DFT results

| formula | symmetry | system | method | remark | result |
|---|---|---|---|---|---|
| Rh2Si | Pnma | interstitial Cl | DFT (r2SCAN) | a host atom left its site as it relaxed | relaxation volume (192-site supercell) 23.1 Å³; distance from the defect atom to the nearest Si atom 2.14 Å; Bader charge of the Cl defect atom -0.71 e |
| bare Mo(110) slab | - | MoO2Cl2 adsorbed on a full inhibitor layer of acetic acid (bound by AcOH → C2H3O* + O* + ½ H2; 3.9 per nm²), 1.54 nm² cell | transition-state theory on optB88-vdW//r2SCAN+rVV10 | not checked against measurements; with estimated vibrations | Arrhenius activation energy of molecular desorption (400 °C) 1.78 eV; log10 of the rate constant of molecular desorption in s⁻¹ (250 °C) 1.0; log10 of the rate constant of molecular desorption in s⁻¹ (400 °C) 4.9; log10 of the rate constant of molecular desorption in s⁻¹ (550 °C) 7.3 |
| CrB-type ZrAl | Cmcm | - | rev-vdW-DF2 | - | shortest Al-Al distance 2.646 Å; shortest Al-Zr distance 2.883 Å; shortest Zr-Zr distance 3.347 Å |
| the reaction ScHBr2* → ScBr2* + H* on Al/Sc-terminated Al3Sc(111) | - | - | optB88-vdW//rev-vdW-DF2 | this method puts whole depositions too far uphill | reaction energy (each species adsorbed separately) -0.07 eV |
| reaction Ir(C2H4)2Cp(g) + 49/2 H2O2(g) → Ir(s) + 9 CO2(g) + 31 H2O(g) | - | - | CCSD(T) with measured sublimation enthalpies | - | reaction enthalpy at 298 K -82.39 eV |
| Ru(101̄0) with one Ru atom 4.6 Å below the surface replaced by Sb | - | - | rev-vdW-DF2 | this method missed its lab check on pure metals | substitution energy (Sb taken from gaseous SbH3 minus 3/2 H2, Ru returned to solid Ru) -0.42 eV |
| SiO₂(101) surface (α-cristobalite) bearing 4.9 OH/nm² as single silanols | - | reaction O-Hf(MeCp)2(OMe)* → O-HfH(MeCp)2* + H2C=O (β-hydride elimination; following O-H* + Hf(MeCp)2Me(OMe) → O-Hf(MeCp)2(OMe)* + CH4; the grafted Hf is bonded to one O of the surface), 1.63 nm² cell | r2SCAN+rVV10 | - | Hf-H distance at the transition state (a bond that the reaction forms) 1.93 Å; C-H distance at the transition state (a bond that the reaction breaks) 1.87 Å; Hf-O distance at the transition state (a bond that the reaction breaks) 2.89 Å; lower bound on the transition state's imaginary frequency 141 cm-1 |
| OH-terminated m-HfO₂(001) (7.6 bridging OH nm⁻²) | - | Hf atom (in C6H18HfN3; bonded to 3 N, and to 3 O of the surface) of the adsorbed product of the step O-H* + Hf(NMe2)4 → O-Hf(NMe2)3* + HNMe2, coverage 0.95 per nm² | r2SCAN ΔSCF on r2SCAN+rVV10 geometries | not checked against measurements; the product may have lower forms; less sure for a transition metal in a compound | core-level Hf 4f7/2 binding-energy shift (relative to Hf bonded to 4 N in gaseous Hf(NMe2)4) 0.38 eV; initial-state part of the Hf 4f7/2 shift (relative to Hf bonded to 4 N in gaseous Hf(NMe2)4) 1.24 eV; final-state (screening) part of the Hf 4f7/2 shift (relative to Hf bonded to 4 N in gaseous Hf(NMe2)4) -0.86 eV |
| CH₂C(CH)N(ads) → CH₂CCH(ads) + N(ads) on Al-terminated θ-phase CuAl₂(001) | - | - | harmonic transition-state theory on rev-vdW-DF2 | this method missed its lab check on barriers | log10 of the backward rate constant in s⁻¹ (300 °C, per site at unit coverages) -3.9 |
| F-terminated Si(100)-(2×1), one F per dimer atom | - | etch step (*Si)2(*SiF)GeF → the surface without it + GeF2(g) (GeF2 leaving, with its neighbour's F; Ge in place of the reacting Si atom), 1.18 nm² cell | RPBE//r2SCAN+rVV10 | r2SCAN+rVV10 missed its lab check on barriers; a higher saddle may lie on the way; for the first to leave a perfect terrace; the saddle covers only part of the step; the saddle may be that of another motion | activation barrier 3.75 eV; reverse barrier (from an intermediate) 0.19 eV; overall barrier (largest rise from any state to a later one, desorption included) 3.75 eV |
| InF₃ + N₂H₄ → In(NH₂NH)F₂ + HF (gas-phase protonolysis) | - | - | ωB97X-D3(BJ) | - | In-N distance (new bond in the first product) 1.98 Å; In-N Mayer bond order (new bond in the first product) 1.13; Hirshfeld charge on the In in the first product 0.86 e; H-F distance (new bond in the second product) 0.93 Å; H-F Mayer bond order (new bond in the second product) 0.97 |
| amorphous InGaZnO₄ | - | Zn atom (neighbours O at 1.88, 1.89 and 1.94 Å; nearest metal Zn at 2.84 Å; 2.19 Å from the defect) at an O vacancy (charge +2; the missing O was bonded to 2 In and 2 Zn; nearest metals Zn at 2.2 Å, In at 2.4 Å, In at 2.4 Å, Ga at 3.0 Å and Zn at 3.5 Å) | HSE06 ΔSCF on r2SCAN geometries | not checked against measurements; a learned potential made the glass; includes a lasting rearrangement of the glass; without the cell's charged background, about 0.2 eV higher per unit of positive charge | core-level Zn 2p binding-energy shift (relative to its element's mean in the defect-free film) 0.90 eV |